First-principles data

[PET-OMAD-S+D3(BJ) (machine-learned potential)] Sb6S3Se2Te4 (Cm, monoclinic), atomically thin sheet, thickness of 2 layers: cleavage energy = 0.68 J/m2
[rVV10] USb2O6 (C2/m, monoclinic), atomically thin sheet, thickness of 2 layers: cleavage energy = 0.67 J/m2
[rev-vdW-DF2] AlSCl (P3m1, trigonal), atomically thin sheet, thickness of 2 layers: cleavage energy = 0.32 J/m2
[MACE-MPA-0+D3(BJ) (machine-learned potential)] Sn3S4Se2 (R3, rhombohedral), atomically thin sheet, thickness of 3 layers: cleavage energy = 0.37 J/m2
[r2SCAN+D3(BJ)] Pt2S3Se (P21/m, monoclinic), atomically thin sheet, 1L nanosheet: cleavage energy = 0.40 J/m2
[r2SCAN+D3(BJ)] W2S3Te (Cm, monoclinic), atomically thin sheet, thickness of 3 layers: cleavage energy = 0.56 J/m2
[rVV10] SnSr2I6 (C2/m, monoclinic), atomically thin sheet, thickness of 2 layers: cleavage energy = 0.23 J/m2
[r2SCAN+D3(BJ)] VMo2S3Se3 (Cm, monoclinic), atomically thin sheet, 1L nanosheet: cleavage energy = 0.47 J/m2
[PET-OMat-S+D3(BJ) (machine-learned potential)] Mo4WS10 (Cm, monoclinic), atomically thin sheet, thickness of 2 layers: cleavage energy = 0.51 J/m2
[PET-MAD-S 1.6+D3(BJ) (machine-learned potential)] Mg2BrI3 (Pm, monoclinic), atomically thin sheet, thickness of 2 layers: cleavage energy = 0.20 J/m2
[rVV10] 4Hb-tantalum disulfide (P63/mmc, hexagonal), atomically thin sheet, 1L nanosheet: cleavage energy = 0.55 J/m2
[rVV10] PtSn2S5Se (Cm, monoclinic), atomically thin sheet, 1L nanosheet: cleavage energy = 0.38 J/m2